Computed values

## GaN, cadmium-for-gallium substitution complexed with a magnesium-for-gallium substitution, charge -1, spin 1/2, about Cs symmetry, nucleus: Ga with 4 N at 1.92 to 1.97 Å, 4.43 Å from the atom with the most spin, mean of 2 alike
r2SCAN on HSE06 geometries results
quadrupole coupling eQVzz/h of ⁶⁹Ga: -9.82 MHz
net spin on the atom (in its Voronoi cell): 0.001 electrons

## monoclinic Ga2O3, iridium-for-gallium substitution, charge +1, spin 1/2, on the Ga site with 6 O at a mean 2.00 Å, about Cs symmetry, nucleus: Ga with 6 O at 1.91 to 2.14 Å, 3.13 Å from the atom with the most spin, mean of 2 alike
PBEsol on HSE06 geometries results
quadrupole coupling eQVzz/h of ⁶⁹Ga: 10.4 MHz
net spin on the atom (in its Voronoi cell): 0.003 electrons